Computed values

At the r2SCAN+rVV10 level, NbPt2Se3 in P21/m shows an exfoliation energy per unit area of 23.8 meV Å⁻², a per-atom exfoliation energy of 74 meV per atom, an interlayer binding energy for an energetically more favourable stacking of 24.9 meV Å⁻², a density of states D(EF) of the free-standing layer of 0.43 per eV per atom and a single-layer work function Φ of 5.17 eV. According to r2SCAN+rVV10, CoTaSe4 in Pmn21 has an exfoliation energy per unit area of 22.1 meV Å⁻², a per-atom exfoliation energy of 75 meV per atom, a density of states D(EF) of the free-standing layer of 0.17 per eV per atom, an energy overlap between the valence and conduction bands of a single layer of 0.15 eV and a single-layer work function Φ of 5.23 eV. According to r2SCAN+rVV10, AgTe2Se3 in I4/mmm has an exfoliation energy per unit area of 23.5 meV Å⁻², a per-atom exfoliation energy of 65 meV per atom, an interlayer binding energy for an energetically more favourable stacking of 26.7 meV Å⁻², a density of states D(EF) of the free-standing layer of 0.37 per eV per atom and a single-layer work function Φ of 4.74 eV. At the r2SCAN+U+rVV10 level, MnCrCl6 in C2 shows an exfoliation energy per unit area of 12.7 meV Å⁻², a per-atom exfoliation energy of 50 meV per atom, a single-layer ionization energy (IE) of 7.42 eV, an electron affinity EEA of the free-standing monolayer of 6.76 eV and a geometric thickness of one layer (without vdW radii) of 2.82 Å.